DFT results

compound, symmetry, system, theory, result
Al₃Ru₃W₂, "P6̄m2, no. 187", keeping the W₂Ru₃Ir₃ lattice, r2SCAN, density of states within about 0.2 eV of the Fermi energy 0.605 states/eV per atom
Ni₂LuSi₂, "I4/mmm, no. 139", "uniaxially strained by +2% along [100], zero transverse strain", PBEsol, density of states within about 0.2 eV of the Fermi energy 0.600 states/eV per atom; total energy per atom referenced to zero strain 4.155 meV per atom; applied uniaxial stress (σ > 0 for tension) 4.748 GPa
AlSr₃O, "Pm3̄m, no. 221", keeping the Sr₃InO lattice, TM, density of states within about 0.2 eV of the Fermi energy 0.958 states/eV per atom
SnPdAg₂, "Amm2, no. 38", -, optB86b-vdW, density of states within about 0.2 eV of the Fermi energy 0.385 states/eV per atom; mean Fermi speed 7.995 10⁵ m/s
Al₃PdHf₂, "R3̄m, no. 166", -, PBEsol+SOC, density of states within about 0.2 eV of the Fermi energy 0.868 states/eV per atom
4H hexagonal Ag, -, -, HISS, density of states within about 0.2 eV of the Fermi energy 0.230 states/eV per atom; mean Fermi speed 15.41 10⁵ m/s
SiP, "P6₃/mmc, no. 194", -, LDA, density of states within about 0.2 eV of the Fermi energy 0.217 states/eV per atom; mean Fermi speed 10.05 10⁵ m/s
ScPtNiCu, Pmmm, -, HSE06, density of states within about 0.2 eV of the Fermi energy 0.196 states/eV per atom; mean Fermi speed 5.018 10⁵ m/s